Computed values

r²SCAN run on SnPdZr4 [#124] finished: hyperbolic bandwidth = 0.00 eV, average interband contribution to Im(ε) in the 800–2500 nm range = 43
r²SCAN run on AlGa3Ca2 [#69] finished: hyperbolic bandwidth = 0.00 eV, average interband contribution to Im(ε) in the 800–2500 nm range = 11
r²SCAN run on GaNi8Sc3 [#160] finished: hyperbolic bandwidth = 0.00 eV, average interband contribution to Im(ε) in the 800–2500 nm range = 47
r²SCAN run on ZnCu3Ba4 [#25] finished: hyperbolic bandwidth = 0.00 eV, average interband contribution to Im(ε) in the 800–2500 nm range = 32
r²SCAN run on Sn2CuNi4Y [#166] finished: hyperbolic bandwidth = 0.00 eV, average interband contribution to Im(ε) in the 800–2500 nm range = 36
r²SCAN+rVV10 run on HgGeSe [C2/m] finished: hyperbolic bandwidth = 0.03 eV, average interband contribution to Im(ε) in the 800–2500 nm range = 11
r²SCAN run on AuPdLa2Ge2 [#187] finished: hyperbolic bandwidth = 0.00 eV, average interband contribution to Im(ε) in the 800–2500 nm range = 35
r²SCAN run on Ga2Cu3Ca [#63] finished: hyperbolic bandwidth = 0.00 eV, average interband contribution to Im(ε) in the 800–2500 nm range = 39
r²SCAN run on La2Pt4Ge3P [Pm] finished: hyperbolic bandwidth = 0.00 eV, average interband contribution to Im(ε) in the 800–2500 nm range = 29
r²SCAN run on Ga2Cu3Ba [#63] finished: hyperbolic bandwidth = 0.00 eV, average interband contribution to Im(ε) in the 800–2500 nm range = 41
r²SCAN run on SrPd2AlSn [P4/nmm] finished: hyperbolic bandwidth = 0.00 eV, average interband contribution to Im(ε) in the 800–2500 nm range = 33
r²SCAN run on Pd2Ca3Sr2 [#12] finished: hyperbolic bandwidth = 0.00 eV, average interband contribution to Im(ε) in the 800–2500 nm range = 36
r²SCAN+rVV10 run on VPdK2Se4 [#70] finished: hyperbolic bandwidth = 0.00 eV, average interband contribution to Im(ε) in the 800–2500 nm range = 4.4
r²SCAN run on Pt4PdSr2Si3 [#115] finished: hyperbolic bandwidth = 0.00 eV, average interband contribution to Im(ε) in the 800–2500 nm range = 32
r²SCAN run on Zn4Ni5W [#123] finished: hyperbolic bandwidth = 0.00 eV, average interband contribution to Im(ε) in the 800–2500 nm range = 44
r²SCAN run on IrMnY [#74] finished: hyperbolic bandwidth = 0.00 eV, average interband contribution to Im(ε) in the 800–2500 nm range = 34
r²SCAN run on Ni4CeSi [#65] finished: hyperbolic bandwidth = 0.00 eV, average interband contribution to Im(ε) in the 800–2500 nm range = 51
r²SCAN run on CuHf2Si [#11] finished: hyperbolic bandwidth = 0.00 eV, average interband contribution to Im(ε) in the 800–2500 nm range = 31
r²SCAN run on RuFeV6 [#65] finished: hyperbolic bandwidth = 0.00 eV, average interband contribution to Im(ε) in the 800–2500 nm range = 59
r²SCAN run on Mg12Sr [#139] finished: hyperbolic bandwidth = 0.00 eV, average interband contribution to Im(ε) in the 800–2500 nm range = 62
r²SCAN run on Zn3Rh [#194] finished: hyperbolic bandwidth = 0.00 eV, average interband contribution to Im(ε) in the 800–2500 nm range = 21
r²SCAN run on Y4NSe2S [#10] finished: hyperbolic bandwidth = 0.00 eV, average interband contribution to Im(ε) in the 800–2500 nm range = 20
r²SCAN run on AlZn6AgBa2 [#12] finished: hyperbolic bandwidth = 0.00 eV, average interband contribution to Im(ε) in the 800–2500 nm range = 47
r²SCAN run on Zn9Ru2Ca3 [#71] finished: hyperbolic bandwidth = 0.00 eV, average interband contribution to Im(ε) in the 800–2500 nm range = 48
r²SCAN run on PdNi2Sc6 [#71] finished: hyperbolic bandwidth = 0.00 eV, average interband contribution to Im(ε) in the 800–2500 nm range = 37
r²SCAN run on Ga2Pd4Ca3 [#12] finished: hyperbolic bandwidth = 0.00 eV, average interband contribution to Im(ε) in the 800–2500 nm range = 31
r²SCAN run on Ga2In2Ca [#139] finished: hyperbolic bandwidth = 0.17 eV, average interband contribution to Im(ε) in the 800–2500 nm range = 26
r²SCAN run on InPdTi4 [#123] finished: hyperbolic bandwidth = 0.00 eV, average interband contribution to Im(ε) in the 800–2500 nm range = 33
r²SCAN run on Ga3AgCu4Y2 [#115] finished: hyperbolic bandwidth = 0.00 eV, average interband contribution to Im(ε) in the 800–2500 nm range = 38
r²SCAN run on SnGa3Pd4La2 [#115] finished: hyperbolic bandwidth = 0.00 eV, average interband contribution to Im(ε) in the 800–2500 nm range = 44
r²SCAN run on SnAu2Ca2 [#127] finished: hyperbolic bandwidth = 0.00 eV, average interband contribution to Im(ε) in the 800–2500 nm range = 35
r²SCAN run on Y2RhIrGa4 [Amm2] finished: hyperbolic bandwidth = 0.00 eV, average interband contribution to Im(ε) in the 800–2500 nm range = 27